Within r2SCAN meta-GGA, hexagonal yttrium oxide in P-3m1 is found to have a reciprocal of the direction-averaged inverse hole effective mass of 0.945 mₑ.
Within r2SCAN meta-GGA, rhombohedral Au2PSe in R-3m is found to have an enthalpy of formation of 0.1 eV/atom.
Cd2HfTiO6 in R3 (-3% uniaxial strain along [0001]) was studied in r2SCAN meta-GGA, where its electron effective mass equals 1.20 mₑ.
Within v2-sregTM, monoclinic calcium scandium sulfide Ca2Sc3S6 in C2/m is found to have an electronic density of states near the Fermi level (within about 0.4 eV) of 0.317 states/eV per atom.